Calculated properties

Within DFT-r2SCAN, an O atom (bonded to 1 In and 2 Ga; 3.63 Å from the defect) at an O vacancy holding one H (charge -1; as H on metal; the missing O was bonded to 1 In and 2 Ga; nearest metals Ga at 1.3 Å, Ga at 1.8 Å, In at 2.4 Å, Ga at 3.1 Å and Ga at 3.6 Å) in amorphous ternary oxide containing indium and gallium in a mole ratio of 1 to 5 (remark: not checked against measurements; a learned potential made the glass; the structure isn't a minimum in HSE06; it may ionize in a larger cell; metals trap two of the electrons, and in HSE06 such forms are almost never as stable as charge +1; without the cell's charged background, about 0.2 eV higher per unit of positive charge; with the core hole its sign may differ) is found to have an initial-state contribution to the O 1s binding energy shift from the average over O atoms in the defect-free film of -0.51 eV and an O 1s binding energy shift in the initial-state approximation, relative to the same atom without the defect of -0.05 eV.